Computed values

Crystal & Space group & Case & Theory & Remark & Result \\
\hline
the reaction Rh(CH2CHCH2)(CO)2* → Rh(CO)2* + CH2CHCH2* on Al/Rh-terminated RhAl(110) precovered with 2.0 CH2CHCH2 per nm² & - & 1.01 nm² cell & optB88-vdW//rev-vdW-DF2 & the same calculation in rev-vdW-DF2 missed its lab check on clean surfaces' barriers; the saddle has no imaginary mode on a rigid slab; the saddle is mainly another motion than the bond's breaking & reaction barrier measured from the adsorbed reactant 0.68 eV; apparent activation energy relative to the gas-phase reactant -2.11 eV; coverage-induced shift of the transition-state energy from its clean-surface value, both relative to the gas phase 0.27 eV \\
5-atom Sb cluster on the bare, p(2×2)-reconstructed Si(100) surface with buckled dimers & - & lowest form found, unreacted with the surface & rev-vdW-DF2 & the same calculation in r2SCAN+rVV10 missed its lab check & mean adsorption energy per atom relative to free atoms (positive = exothermic) 3.42 eV; fragmentation energy into adsorbed clusters of 3 and 2 atoms -0.40 eV \\
fluorinated m-ZrO₂(1̄11), F areal density 18.0 × 10¹⁴ cm⁻² & - & reaction Zr(CH3)3* + F* → Zr vacancy + ZrF(CH3)3(g) at a top Zr atom (originally bonded to 6 F; already out on the surface, 6.4 Å from its lattice site), in a rebuilt form of the surface, 1.33 nm² cell & r2SCAN+rVV10 & not checked against measurements; the last uptake includes an O atom's return to its site; the surface has many rebuilt forms, and lower ones may exist; the surface is metastable, as it has a lower form & E_des of the etch product 2.35 eV \\
bare WC(0001), ending in W & - & ordered monolayer of the amine C8H19N (R-NH2 → RNH2*, R = octyl), 3.9 molecules per nm², 2 per cell & BEEF-vdW on rev-vdW-DF2 geometries & not checked against measurements & ΔE_rxn per molecule (vs uncoated surface + gas, negative if favourable) -1.23 eV; Φ_bare 5.11 eV \\
SiHCl₃(ads) → SiHCl₂(ads) + Cl(ads) on Mo₃Si(110) (Si termination, Si precoverage 8.9 nm⁻²) & - & 1.35 nm² cell & RPBE//rev-vdW-DF2 & it binds differently on the clean surface; the clean surface's value is doubtful & coverage-induced shift of the transition-state energy from its clean-surface value, both relative to the gas phase 0.83 eV \\
trinickel aluminide (Ni₃Al) & No. 221 & Al lattice sites left vacant at random, 5.8 per 100 lattice sites, or 23% of the Al sites, begun with parallel moments, atoms at rest, averaged over directions & LDA + Kubo-Greenwood on PBEsol geometries & spin-orbit coupling, which is left out, would probably raise it; any ferromagnetism of this host is weak, and may not be real & spin-resolved residual resistivity for spin aligned with the starting magnetization 55 μΩ·cm; ρ0↓ (↓ = spin antiparallel to the starting moments) 56 μΩ·cm \\
self-trapped holes (a peroxide at charge +2) in amorphous In-Ga-Zn oxide (In:Ga:Zn = 2:1:3) & - & mean over sites at the top of the valence band & r²SCAN & a learned potential made the glass; not checked against measurements, and a related check on crystals missed & E(2+/0) - E_VBM -0.14 eV \\
SiH₂I₂ + Al(C₂H₅)₃ → SiH₂ICH₂CH₃ + Al(C₂H₅)₂I (gas-phase ligand exchange) & - & - & r2SCAN-D4//ωB97X-D3(BJ) & not checked against measurements & ΔH of reaction at 298 K -102.2 kJ/mol \\
platinum dialuminide (PtAl₂) & No. 225 & freestanding (100) thin film (t = 3.15 nm), 21 atomic layers, both faces Al-terminated & PBEsol on rescaled r2SCAN geometries & this method missed its lab check on elements' work functions & electron work function 4.01 eV \\
reaction Ni(CH₂CHCH₂)₂* → Ni(CH₂CHCH₂)(CH₂CHCH)* + H* on Si-terminated NiSi₂(111) precovered with 7.8 H per nm² & - & 1.15 nm² cell & rev-vdW-DF2 & this method missed its lab check on clean surfaces' barriers; the barrier may be too high, as the path starts above the reactants' lowest state; the layer rearranges into a higher form than its reference, and a lower one may exist & apparent activation energy relative to the gas-phase reactant 0.15 eV; coverage-induced shift of the transition-state energy from its clean-surface value, both relative to the gas phase 1.70 eV \\
gallium zinc oxide (amorphous, 2 Ga per 1 Zn) & - & O atom (neighbours Ga at 1.81 Å (which has 4 O), Zn at 1.93 Å (4 O), Zn at 1.93 Å (4 O)), defect-free, quenched sample 6, 1 eV broadening, energy scale calibrated to ZnO's measured peak & LAK with a full core hole on r2SCAN geometries & such values missed their lab check; a learned potential made the glass & O K-edge absorption onset at a cross section of 0.25 Mb 532.10 eV; O K-edge absorption centroid position in the 528–548 eV window 538.46 eV; energy of the sole O K-edge XANES peak 534.8 eV \\
aqueous cleavage of the Si-O bond of Si(OH)3-OPO(OH)2 (a cluster model of phosphosilicate glass) by HO2⁻ (keeping its O-O bond) & - & 3 further explicit waters, etchant at 1 mol/L, associative path & ωB97M-V/SMD//B3LYP-D4 & this method missed its lab check & ΔG‡(25 °C, largest rise from reactants or any earlier minimum) 64.1 kJ/mol; log10 of the Eyring rate constant per bond (s⁻¹) at 25 °C and 1 M etchant 1.6 \\
interstitial O atom in the vicinity of the a-Al₂O₃/a-InGa₃Zn₂O₈ interface & - & 0.8 Å into the amorphous InGa3Zn2O8 from interface 1, bonded to 1 O + 1 Zn at charge +1, bonded to 1 Al + 1 Ga + 1 Zn at charge -2 & TASK & one site in one model; shallow levels aren't counted; includes a wider rearrangement of the stack; the defect moves or rebonds away from this site; its depth differs with its charge & stable defect charge at EF − EV = 0, with EV that of a-InGa₃Zn₂O₈ 1 e; stable charge state at the CBM of amorphous InGa₃Zn₂O₈ -2 e \\
amorphous In-Ga-Zn oxide (In:Ga:Zn = 2:3:1) & - & O atom (bonded to 1 In and 2 Ga at 1.85 to 2.22 Å), defect-free, quenched sample 8 & LAK on r2SCAN geometries & such values missed their lab check; a learned potential made the glass & ¹⁷O quadrupole coupling constant (C_Q) 4.17 MHz \\
the aqueous oxidation of the Si-Si bond of SiF2-Si on an edge of a ten-atom cage cut from silicon and capped with H, as on a (100) face (a cluster model of silicon) by peracetic acid with HF & - & 3 further explicit waters, etchant at 1 mol/L, its parts already together, multistep oxidation & ωB97M-V/C-PCM//B3LYP-D4 & this method missed its lab check & reactant-complex free energy at 25 °C, referenced to the free reactants 32.5 kJ/mol; free energy of TS1 (Si–O formation with H transfer) relative to the isolated reactants at 25 °C 50.9 kJ/mol; G(adduct intermediate) − G(separated reactants) at 25 °C 51.0 kJ/mol; relative free energy ΔG of transition state 2 (2 H transfers accompanying Si–O formation and rupture of Si–Si and O–O) at 25 °C with the separated reactants taken as zero 70.2 kJ/mol; relative Gibbs energy of the post-reaction complex (25 °C, separated reactants as zero) -505.5 kJ/mol \\
Tl-doped Si₃Ge (P-4m2, 3.12% of Ge sites substituted, 3.8×10²⁰ cm⁻³) & - & ordered alloy, periodic array of neutral dopants, at the undoped r2SCAN lattice, no spin-orbit coupling & r²SCAN & the same calculation in HSE06 missed its lab check & m_opt (pristine host, rigid-band model, equal hole density) 0.324 m0; unscreened free-carrier plasma energy from rigid emptying of the undoped host's valence bands to the same hole concentration 1.27 eV \\
initially bare β-Si3N4(10-10), then modified (added HF: 0.8 per nm²) & - & recoil ejection of NH from the surface, kick along the outward normal to the group NH as a whole, which has 2 N-Si bonds to the surface and whose N lies 2.06 Å below the highest atom, 1.32 nm² cell at 0 K & r2SCAN+rVV10 on r2SCAN geometries & not checked against measurements & rigid separation energy of neutral NH from the surface (no atoms relaxed) 7.14 eV \\
H_i in the interfacial region of HfSiO₄ on Si(001) & - & 0.2 Å into the amorphous HfSiO4 from interface 2, the lower (001) face of Si against HfSiO4, bonded to 1 O at charge +1, bonded to 1 Si at charge -1 & r²SCAN & one site in one model; the same calculation in HSE06 missed its lab check & defect level (0/-1) above EV of silicon 0.48 eV \\
α-cristobalite SiO₂(101) with a single-silanol density of 4.9 nm⁻² & - & band of the Si-O stretch of OH bonded to Si (mixed with the bend of OH bonded to Si; motion of the slab's own bonds; the lower in wavenumber of 2 such; 2 modes per cell) at the reacting site before the step O-SiMe3* + SiH2Cl2 → O-SiH2Cl* + SiMe3Cl (earlier: SiMe3(NMe2) binds at O-H and loses NMe2 as HNMe2), 1.6 nm² cell & rev-vdW-DF2 & not checked against measurements & surface-normal component of the infrared intensity per cell 180 km/mol \\
4H-carborundum & - & fluorine atom occupying a carbon lattice site next to carbon on the silicon site, 4H polytype, charge +2, Cs symmetry, atom: the defect's F, with 2 Si as neighbours & r²SCAN & - & angle between two F–Si bonds at the central fluorine atom 125 ° \\
an extra Rh atom in amorphous Al3O3N & - & charge +1, mean over cells & r²SCAN & a learned potential made the glass & atoms-in-molecules charge of Rh at the migration TS 0.15 e; net spin moment at the transition state of migration 0.0 Bohr magnetons; NN distance of Rh (migration transition state, TS) 2.04 angstrom; host strain energy at the saddle point of the hop 2.78 eV \\
the reaction Mo(CO)* → Mo* + CO* on Mo/N-terminated β-Mo2N(001) & - & - & harmonic transition-state theory on r2SCAN+rVV10//rev-vdW-DF2 & the same calculation in rev-vdW-DF2 missed its lab check on barriers; an earlier saddle may be higher & log10(kf/s⁻¹) at 200 °C 9.0; log10(kf/s⁻¹) at 300 °C 9.8; log10(kf/s⁻¹) at 400 °C 10.3; common logarithm of the rate constant of the back reaction in s⁻¹ per site, at 300 °C and unit coverages 11.7 \\
amorphous In-Zn oxide (In:Zn = 1:5) & - & Zn atom (bonded to 5 O; to 4 O without the defect; 3.31 Å from the defect) at interstitial H (charge -1; as a hydroxyl; nearest metals Zn at 2.5 Å, Zn at 2.6 Å, Zn at 2.6 Å, Zn at 2.7 Å and In at 2.7 Å) & LAK on r2SCAN geometries & such values missed their lab check; a learned potential made the glass; it may ionize in a larger cell; metals trap two of the electrons, and in HSE06 such forms are almost never as stable as charge +1; includes a lasting rearrangement of the glass & ⁶⁷Zn quadrupolar coupling constant C_Q -18.5 MHz \\
isolated Ag adatom on Hf(0001) at an A step (square microfacet) & - & - & transition-state theory on RPBE with PBEsol's prefactor & the same calculation in r2SCAN+rVV10 missed its lab check on barriers; the slab's magnetism may be an artefact; only a scale, as the barrier is under 3 kT & k_terrace per path for hopping (T = 250 °C) 8.3e+10 s⁻¹; k_terrace per path for hopping (T = 400 °C) 1.6e+11 s⁻¹ \\
ferroelectric orthorhombic hafnium dioxide & - & titanium atom occupying a hafnium lattice site, charge +2, spin 1, about C1 symmetry, nucleus: O with 1 Ti at 1.91 Å and 2 Hf at 2.23 to 2.54 Å, 2.78 Å from the atom with the most spin & r2SCAN on HSE06 geometries & a lower, rearranged state exists; the electron may be partly the host's own; in a test radical the isotropic part was over 25% off the all-electron value & ¹⁷O Fermi contact term -35.9 MHz; anisotropic ¹⁷O hyperfine coupling constant b (A∥ = a + 2b) -36.1 MHz \\
CuCl₂ surface with (001) orientation & - & reaction Cu* + Cl* + CH3COOH(g) → Cu(CH3COO)* + HCl(g) at a top Cu atom (originally bonded to 4 Cl), 1.67 nm² cell & rev-vdW-DF2//r2SCAN+rVV10 & not checked against measurements; a lower magnetic state may exist; its electronic state is in doubt & reaction energy of the ligand's uptake 0.60 eV \\
amorphous In2O3 & - & O atom (bonded to 3 In; 1.78 Å from the defect) at interstitial H (charge +1; as a hydroxyl; nearest metals In at 2.4 Å, In at 2.7 Å, In at 2.8 Å, In at 2.9 Å and In at 3.7 Å) & r²SCAN & such values missed their lab check; a learned potential made the glass; the sign means little, as η is near 1 & ¹⁷O quadrupole coupling constant (C_Q) 3.38 MHz; EFG tensor asymmetry 0.96 \\
the aqueous cleavage of the Si-Si bond of Si(SiH3)F2-SiH3 (a cluster model of silicon) by HF2⁻ & - & 2 further explicit waters, etchant at 1 mol/L, associative path & DLPNO-CCSD(T)/CBS//B3LYP-D4 plus ωB97M-V/SMD solvation & this method missed its lab check & reactant-complex free energy at 25 °C, referenced to the free reactants 26.8 kJ/mol; relative free energy ΔG of the adduct IM1 at 25 °C (separated reactants taken as zero) 2.4 kJ/mol; ΔG_TS2 (Si-Si breaking, T = 25 °C, relative to the free reactants) 64.2 kJ/mol; Gibbs energy of the 2nd intermediate with respect to the infinitely separated reactants at 25 °C (bond ruptured, new group attached to the centre) 57.6 kJ/mol; relative Gibbs energy of the post-reaction complex (25 °C, separated reactants as zero) -140.3 kJ/mol \\
an O vacancy in amorphous In-Ga-Sn oxide (In:Ga:Sn = 4:1:1) & - & mean over sites & HSE06 + transition-state theory with r2SCAN prefactors & a learned potential made the glass; not checked against measurements; leaves out hops that are too fast for the theory, which lowers the mean & log10 k_hop(100 °C) in s⁻¹, minimum-Em vacancy jump, vacancy charge +2 3.2; log10 k_hop(250 °C) in s⁻¹, minimum-Em vacancy jump, vacancy charge +2 6.0; log10 k_hop(400 °C) in s⁻¹, minimum-Em vacancy jump, vacancy charge +2 7.6 \\
x = 1.5 composition of a-SiOₓ modeled by Si₄₄O₆₆ & - & reaction Si-O + HCl → Si-Cl + H-O of one molecule with one Si-O bond, at one 1.63 Å bond picked as typical, with the attacked Si bonded to 3 O and 1 Si, and the leaving O to 2 Si at an angle of 146° to the bond, with the molecule beside it, before it reacts & r2SCAN+rVV10 & the glass is a bond-switching model & leaving-group distance d(Si–O_lg) at the attacked Si 1.64 angstrom; internuclear distance r between the attacked silicon and the chlorine of the attacking molecule 3.25 angstrom; distance between the Cl of the molecule and the transferred H 1.30 angstrom; d(O_leaving–H_transferred) 3.67 angstrom \\
HF attack on a TaO(OH)₂-OTaO(OH)₂ cluster representing Ta₂O₅ with Ta–O bond rupture in aqueous medium & - & 2 further explicit waters, etchant at 1 mol/L, a path on which the metal first binds the new group & r2SCAN-D4/SMD//B3LYP-D4 & this method missed its lab check; the vibrations don't confirm a saddle; includes the metal's uptake of water; the metal may hold too few waters; forms with a further bridge, which can be much lower, were left out & free energy of the second transition state (Ta–O bond breaking) relative to the isolated reactants at 25 °C -34.0 kJ/mol \\
gallium(III) arsenide (GaAs) & - & gallium on the arsenic site next to a copper atom occupying a gallium lattice site, in its lowest form at each charge & DD-r2SCAN & - & lowest eigenvalue of the elastic dipole tensor in charge state -2, with the Fermi level at the VBM (positive for lattice expansion) -8.7 eV; P2 (principal elastic dipole components ordered P1 ≤ P2 ≤ P3, positive = expansive), q = -2, EF = E_VBM 4.5 eV; largest principal value of the elastic dipole tensor in charge state -2 with the Fermi level at the VBM (positive for lattice expansion) 4.5 eV \\